Computed values

PBEsol run on LaIrP (I41md), (110) face, slab thickness = 4.4 Å finished: work function Φ = 2.95 eV
PBEsol run on Li16TaNbP8O (R3) finished: ΔH_f = -0.82 eV per atom
r²SCAN run on rutile MgF2, (001) face, slab thickness = 4.5 Å finished: average distance from each atom to its closest neighbor = 1.886 Å, film thickness t from the outermost nuclear positions = 3.052 Å, shortest interatomic distance = 1.868 Å
EAM (force field) run on TiMo (Cmmm), (010) surface, 11.6 Å film finished: surface energy = 1.76 J/m^2
WC run on L12 AuAg3 (Pm-3m), (111) face, slab thickness = 9.6 Å (remark: doubtful) finished: density of states within about 0.2 eV of the Fermi energy = 0.235 states/eV per atom
PBEsol run on ordered In0.5Ga0.5 (Pm-3m), V_Ga⁰ center, supercell size: 32 atoms (remark: doubtful) finished: density of states within about 0.4 eV of the Fermi energy = 0.438 states/eV per atom
HSE06@PBE run on Ga2SeS (P63mc), sheet, 2 layers finished: calculated direct band gap = 2.669 eV
PBEsol run on Mg5ZnO6 (C2/m), P_O center (next to 4 Mg and 2 Zn), 1 of 12 replaced finished: energy of substitution = 7.68 eV
LDA run on Cu3Sn (P63/mmc), Cu_Sn⁰ center, supercell size: 24 atoms finished: density of states within about 0.4 eV of the Fermi energy = 0.289 states/eV per atom
MACE-MPA-0 (machine-learned potential) run on SiGe2N4 (P21/m), V_N⁰ center (site 4 of 4), 28-atom supercell, referenced to the pure elements finished: ΔE_f = 2.12 eV
PBE run on ScInGe2O7 (C2) finished: ρ = 4.780 g/cc, average distance from each atom to its closest neighbor = 1.833 Å, length of lattice vector a = 6.723 Å, b = 8.876 Å, c = 4.982 Å, lattice parameter β (conventional cell) = 102.9 deg
r²SCAN+D3(BJ) run on ilmenite-type KSbO3, (10-11) face, slab thickness = 18.2 Å finished: VBM depth below vacuum = 5.02 eV